{"compound": "Na₂TcI₆", "space_group": "R3̄", "system": "Se on the I site, on 1 of 24 sublattice sites", "method": "r2SCAN+rVV10", "substitution energy [eV]": 0.50}
{"compound": "Sr₂Mn₂OSe₂F₂", "space_group": "I4/mmm", "system": "S on the Se site, on 1 of 8 sublattice sites", "method": "SOGGA", "remark": "doubtful: it includes the strain energy of another functional's geometry", "substitution energy [eV]": -0.23}
{"compound": "15R-SiC", "system": "S on the C site (site 2 of 5), on 1 of 35 sublattice sites", "method": "TM", "remark": "doubtful: it includes the strain energy of another functional's geometry", "substitution energy [eV]": 3.43}
{"compound": "Cu₂InGaTe₄", "space_group": "I4̄2m", "system": "Al on the In site, on 1 of 4 sublattice sites", "method": "hybrid DFT (HSE06)", "remark": "doubtful: it includes the strain energy of another functional's geometry", "substitution energy [eV]": -0.22}
{"compound": "Ta₃Mo₂Rh", "space_group": "P4/mmm", "system": "W on the Mo site, on 1 of 8 sublattice sites", "method": "DFT (LDA)", "remark": "doubtful: it includes the strain energy of another functional's geometry", "substitution energy [eV]": 0.22}
{"compound": "Ta₃N₅", "space_group": "Cmcm", "system": "Ru on the Ta site (site 2 of 2), on 1 of 18 sublattice sites", "method": "DFT (r2SCAN)", "substitution energy [eV]": 6.04}
{"compound": "Cd₂Zn₂S₃Se", "space_group": "R3m", "system": "Sb on the Cd site (site 1 of 2), on 1 of 8 sublattice sites", "method": "DFT (PBEsol)", "remark": "doubtful: the cell's symmetry or starting geometry may have kept it from a lower structure", "substitution energy [eV]": 2.79}
{"compound": "ilmenite NiTiO₃", "space_group": "R3̄", "system": "Lu on the Ti site, on 1 of 8 sublattice sites", "method": "DFT (r2SCAN)", "remark": "not the ground state", "substitution energy [eV]": 1.45}
{"compound": "wurtzite-stannite Cu₂CdSiS₄", "system": "Zr on the Cd site, on 1 of 4 sublattice sites", "method": "r2SCAN+rVV10", "substitution energy [eV]": 0.24}
{"compound": "CaPd₆Bi", "space_group": "P4/mmm", "system": "Ti on the Ca site, on 1 of 4 sublattice sites", "method": "MS2", "remark": "doubtful: it includes the strain energy of another functional's geometry", "substitution energy [eV]": -0.96}
{"compound": "Ge", "space_group": "P3̄m1", "system": "Ti substitutional, on 1 of 36 sublattice sites", "method": "DFT (PBEsol)", "remark": "doubtful", "substitution energy [eV]": 1.53}
{"compound": "Ca₈Bi₅S", "space_group": "I4̄", "system": "In on the Bi site (site 1 of 2), on 1 of 10 sublattice sites", "method": "LAK", "remark": "doubtful: it includes the strain energy of another functional's geometry", "substitution energy [eV]": 1.21}
{"compound": "cotunnite HfO₂", "space_group": "Pnma", "system": "Si on the Hf site, on 1 of 16 sublattice sites", "method": "DFT (PBEsol)", "substitution energy [eV]": 3.76}
{"compound": "montroydite (HgO)", "system": "Co on the Hg site, on 1 of 16 sublattice sites", "method": "hybrid DFT (HSE06)", "remark": "doubtful: it includes the strain energy of another functional's geometry", "substitution energy [eV]": -1.54}
{"compound": "Cs₃MnH₅", "space_group": "I4/mcm", "system": "K on the Cs site (8-fold site), on 1 of 12 sublattice sites", "method": "PET-OMat-S+D3(BJ) (machine-learned potential)", "substitution energy [eV]": 0.09}
{"compound": "SrWO4", "space_group": "C2/c", "system": "Co substituting for W, 1 in 4", "method": "TM", "remark": "doubtful: it includes the strain energy of another functional's geometry", "substitution energy [eV]": 8.01}
{"compound": "Ir5Ge7", "space_group": "I4mm", "system": "Fe substituting for Ir (5-fold site), 1 in 15", "method": "DFT (r2SCAN)", "substitution energy [eV]": 1.38}
{"compound": "CaMg2MnSe4", "space_group": "Fmmm", "system": "Bi substituting for Se (next to 1 Ca, 4 Mg and 1 Mn), 1 in 16", "method": "DFT (r2SCAN)", "substitution energy [eV]": 3.54}
{"compound": "K2NiF4-type Ca₂SiO₄", "system": "Pt on the Ca site, on 1 of 10 sublattice sites", "method": "DFT (r2SCAN)", "substitution energy [eV]": 8.85}
{"compound": "Co₅Al₆", "space_group": "C2/m", "system": "Fe on the Co site (14-fold site), on 1 of 15 sublattice sites", "method": "DFT (r2SCAN)", "substitution energy [eV]": 0.71}
{"compound": "SrRh₂As₂", "space_group": "P2₁/c", "system": "Y on the Sr site, on 1 of 8 sublattice sites", "method": "r2SCAN-L", "remark": "doubtful: it includes the strain energy of another functional's geometry", "substitution energy [eV]": 0.46}
{"compound": "GaAl₅", "space_group": "P3̄m1", "system": "Ge on the Ga site, on 1 of 4 sublattice sites", "method": "MS2", "remark": "doubtful: it includes the strain energy of another functional's geometry", "substitution energy [eV]": 0.26}
{"compound": "chalcopyrite ZnGeAs₂", "system": "Br on the As site, on 1 of 16 sublattice sites", "method": "DFT (LDA)", "remark": "doubtful: it includes the strain energy of another functional's geometry", "substitution energy [eV]": 0.25}
{"compound": "BaMg2Ag4Zn", "space_group": "R-3m", "system": "Au substituting for Ag (13-fold site), 1 in 16", "method": "hybrid DFT (HSE06)", "substitution energy [eV]": -0.65}
{"compound": "TiMo₂Al₈", "space_group": "Cm", "system": "Cr on the Mo site (next to 12 Al), on 1 of 10 sublattice sites", "method": "SevenNet-l3i5 (machine-learned potential)", "substitution energy [eV]": 0.62}
{"compound": "Sr₃Fe₂CoO₉", "space_group": "P3̄m1", "system": "La on the Sr site (site 1 of 2), on 1 of 9 sublattice sites", "method": "r2SCAN+rVV10", "substitution energy [eV]": -3.15}
{"compound": "rock-salt TiC", "space_group": "Fm-3m", "system": "Lu substituting for Ti, 1 in 16", "method": "SevenNet-l3i5 (machine-learned potential)", "substitution energy [eV]": 2.08}
{"compound": "MgTa₂Pd₉", "space_group": "P4/mmm", "system": "Mo on the Ta site, on 1 of 8 sublattice sites", "method": "PET-OMat-S (machine-learned potential)", "substitution energy [eV]": 1.98}
{"compound": "MoP₂", "space_group": "Cmc2₁", "system": "In on the Mo site, on 1 of 12 sublattice sites", "method": "DFT (r2SCAN)", "substitution energy [eV]": 4.35}
{"compound": "CdI2-type HfSe₂", "system": "S on the Se site, on 1 of 18 sublattice sites", "method": "SCAN+rVV10", "substitution energy [eV]": -0.53}
{"compound": "Mg₂WRh₃", "space_group": "P4/mmm", "system": "Pb on the Mg site, on 1 of 8 sublattice sites", "method": "optB88-vdW", "remark": "doubtful: it includes the strain energy of another functional's geometry", "substitution energy [eV]": 0.85}
{"compound": "Ga₇As₄Sb₃", "space_group": "P1", "system": "Ge on the Sb site (site 1 of 3), on 1 of 6 sublattice sites", "method": "PET-MAD-S 1.6 (machine-learned potential)", "substitution energy [eV]": 0.54}